{"formula": "CaPtAuAl2", "sg": "Fmm2, no. 42", "xc": "HSE12s+SOC", "calculated E_gap [eV]": 0.00}
{"formula": "wurtzite GaP", "sg": "P6_3mc, no. 186", "case": "substitutional Se impurity at the Ga site (Se_{Ga}), 1/24 substitution", "xc": "r²SCAN", "lattice constant a [Å]": 3.857, "unit-cell edge length c [Å]": 6.365, "mean distance between the dopant and its 4 nearest neighbours [Å]": 2.586, "relative change in volume per atom [%]": 1.240}